- CaAl2Sb2O7 in #155: r²SCAN mean electron effective mass 0.88 electron masses
- C17H14ClNO5 in #2: r2SCAN+rVV10 mean electron effective mass 42.00 electron masses
- HfVO4F in #12: r²SCAN mean electron effective mass 1.80 electron masses
- LaRhF6 in R-3: r²SCAN mean electron effective mass 2.80 electron masses
- RbLiCoO3 in #63: r2SCAN+U mean electron effective mass 1.50 electron masses
- Ca2AsCl in C2/c: r2SCAN+rVV10 mean electron effective mass 0.47 electron masses
- Ba2AlUO6 in Fm-3m: r2SCAN+U mean electron effective mass 4.70 electron masses
- TiCl2F in Immm: r2SCAN+U+rVV10 mean electron effective mass 2.20 electron masses
- C12H12Br2CdN2O2 in P-1: r2SCAN+rVV10 mean electron effective mass 2.60 electron masses
- C14H6Br2O2 in #2: r2SCAN+rVV10 mean electron effective mass 4.70 electron masses
- SrCe2PN5 in #140: r²SCAN mean electron effective mass 9.80 electron masses
- Fr2Mg3F8 in #12: r²SCAN mean electron effective mass 0.48 electron masses
- Ag2FeSnSe4 in #31: r2SCAN+rVV10 mean electron effective mass 0.24 electron masses
- K2SrCdBi2 in Pmc21: r2SCAN+rVV10 mean electron effective mass 0.05 electron masses
- Ga2Sn2S5 in Pna21: r²SCAN mean electron effective mass 0.59 electron masses
- NaCr2ThO8 in #119: r2SCAN+U mean electron effective mass 11.00 electron masses
- CaH4P2O8 in P-1: r²SCAN mean electron effective mass 0.52 electron masses
- C8H20N6O4S2 in P-1: r2SCAN+rVV10 mean electron effective mass 5.80 electron masses
- Cu2CdGeTe2S2 in #42: r²SCAN mean electron effective mass 0.20 electron masses
- La2MgTe4 in #122: r2SCAN+rVV10 mean electron effective mass 0.77 electron masses
- Sr3Ni2O6 in R-3c: r2SCAN+U mean electron effective mass 7.10 electron masses
- SrZnO2 in #62: r²SCAN mean electron effective mass 0.35 electron masses
- Cu2ZrTeS2 in #12: r²SCAN mean electron effective mass 0.69 electron masses
- ZnFeGeO4 in P4122: r2SCAN+U mean electron effective mass 0.32 electron masses
- Gd2H4Te in R-3m: r²SCAN mean electron effective mass 1.90 electron masses
- K3Li3MgBr8 in #166: r2SCAN+rVV10 mean electron effective mass 0.39 electron masses
- Rb3NaTh2S6 in #12: r2SCAN+rVV10 mean electron effective mass 0.93 electron masses
- Rb2CdHf3O8 in #160: r²SCAN mean electron effective mass 0.48 electron masses
- PbZnF6 in #148: r²SCAN mean electron effective mass 0.67 electron masses
- ErOCl in #166: r2SCAN+rVV10 mean electron effective mass 1.30 electron masses
- K4AuBr2Cl in #10: r2SCAN+rVV10 mean electron effective mass 0.69 electron masses
- NaSr2ReN4 in #11: r²SCAN mean electron effective mass 0.99 electron masses